formula & space group & method & result \\
\hline
rhombohedral MoCe4O10 & R-3m, rhombohedral & r2SCAN+U & Curie point temperature 18 K; MFA critical temperature Tc 38 K; Weiss temperature θW 38 K; magnon energy bandwidth 15 meV \\
monoclinic TaZr2Y3N6 & C2/m, monoclinic & DFT (r2SCAN) & daylight transmission at 10 nm thickness 78 %; hyperbolic spectral bandwidth Δ(ħω) 0.00 eV; avg. Im ε_inter for λ from 800 to 2500 nm 23 \\
Sc5GeBi4 & I4/m & r2SCAN+rVV10 & scandium 3d occupation number per atom 1.8; DOS-weighted average of E − EF over occupied Sc 3d states -1.56 eV; germanium 4s occupation number per atom 1.5; DOS-weighted average of E − EF over occupied Ge 4s states -7.82 eV; germanium 4p occupation number per atom 3.4; DOS-weighted average of E − EF over occupied Ge 4p states -1.41 eV \\
rhombohedral La8GeSb3Te4 & R-3m, rhombohedral & r2SCAN+rVV10 & lanthanum 5d occupation number per atom 2.0; lanthanum 4f occupation number per atom 0.2; DOS-weighted average of E − EF over occupied La 4f states -2.00 eV; germanium 4s occupation number per atom 1.4; DOS-weighted average of E − EF over occupied Ge 4s states -7.72 eV; germanium 4p occupation number per atom 3.1 \\